Simulation summary

[DFT-LDA] alpha-cristobalite-like carbon dioxide, -1.2% (001) biaxial strain: mean electron effective mass = 0.88 m_e